Computed values

r2SCAN predicts that the Li–Si complex (Li_{Zn}–Si_{Zn}) in OZn (charge +1, Cs symmetry, local vibrational mode: the 3rd highest of 8 found about its light atoms) (remark: further local modes may be missing) has a share of the mode's kinetic energy (on the defect's Si) of 0.45, a share of the mode's kinetic energy (on an O 1.67 Å from the defect's Si, the higher in share of 2 such) of 0.29, a share of the mode's kinetic energy (on an O 1.67 Å from the defect's Si, the lower in share of 2 such) of 0.23 and an angle of the motion from the c axis (for the defect's Si) of 89 degrees.
r2SCAN gives the Al–C complex (Al_{Si}–Cᵢ) in 4H-CSi (4H polytype, charge +3, Cs symmetry, local vibrational mode: the 4th highest of 7 found about its light atoms, mostly of atoms other than the defect's C and Al, in a phonon gap) (remark: further local modes may be missing) a share of the mode's kinetic energy (on a C 1.87 Å from the defect's Al, the higher in share of 2 such) of 0.26, a share of the mode's kinetic energy (on a C 1.87 Å from the defect's Al, the lower in share of 2 such) of 0.25, a share of the mode's kinetic energy (on a Si 2.48 Å from the defect's Al, the higher in share of 2 such) of 0.07 and a share of the mode's kinetic energy (on a Si 2.48 Å from the defect's Al, the lower in share of 2 such) of 0.07.
r2SCAN predicts that Al on La's site next to N on O's site in hexagonal La2O3 (P-3m1) (charge +4, at a 4-fold site of O, C1 symmetry, local vibrational mode: the 3rd highest of 6, mainly a stretch of O-Al) has a share of the mode's kinetic energy (on the defect's Al) of 0.44, a share of the mode's kinetic energy (on an O 1.75 Å from the defect's Al) of 0.42, a share of the mode's kinetic energy (on an O 1.77 Å from the defect's Al) of 0.11 and an angle of the motion from the c axis (for the defect's Al) of 78 degrees.
r2SCAN predicts that the Re–H complex (Re_{W}–Hᵢ) in 2H-Se₂W (2H polytype, at the measured lattice, charge 0, C2v symmetry, local vibrational mode: the 3rd highest of 3, a bend or wag of H across its bonds to W and W) has a share of the mode's kinetic energy (on the defect's H) of 0.99 and an angle of the motion from the c axis (for the defect's H) of 0 degrees.
r2SCAN predicts that the B–P complex (B_{Ga}–P_{N}) in GaN (charge 0, Cs symmetry, local vibrational mode: the 3rd highest of 7, mostly of atoms other than the defect's B, in a phonon gap) has a share of the mode's kinetic energy (on the defect's B) of 0.05.
r2SCAN predicts that a substitutional Al dopant in Ge (at the measured lattice, charge -1, Td symmetry, local vibrational mode: the only one, 3-fold degenerate) has a share of the mode's kinetic energy (on the defect's Al) of 0.76, a share of the mode's kinetic energy (on a Ge 2.44 Å from the defect's Al, the highest in share of 4 such) of 0.06, a share of the mode's kinetic energy (on a Ge 2.44 Å from the defect's Al, the 2nd highest in share of 4 such) of 0.06, a share of the mode's kinetic energy (on a Ge 2.44 Å from the defect's Al, the 3rd highest in share of 4 such) of 0.06 and a share of the mode's kinetic energy (on a Ge 2.44 Å from the defect's Al, the 4th highest in share of 4 such) of 0.06.
r2SCAN gives the C–O complex (C_{P}–O_{P}) in InP (charge 0, Cs symmetry, local vibrational mode: the 3rd highest of 6, mainly a stretch of In-C) (remark: the structure may be metastable in r2SCAN) a share of the mode's kinetic energy (on the defect's C) of 0.94, a share of the mode's kinetic energy (on an In 2.27 Å from the defect's C) of 0.03 and an angle of the motion from a ⟨111⟩ direction (for the defect's C) of 12 degrees.
r2SCAN predicts that the Cu–N complex (Cu_{Ga}–N_{As}) in AsGa (charge -2, C3v symmetry, local vibrational mode: the highest of 2, 2-fold degenerate) has a share of the mode's kinetic energy (on the defect's N) of 0.93, a share of the mode's kinetic energy (on a Ga 2.00 Å from the defect's N, the highest in share of 3 such) of 0.02, a share of the mode's kinetic energy (on a Ga 2.00 Å from the defect's N, the 2nd highest in share of 3 such) of 0.02 and a share of the mode's kinetic energy (on a Ga 2.00 Å from the defect's N, the 3rd highest in share of 3 such) of 0.02.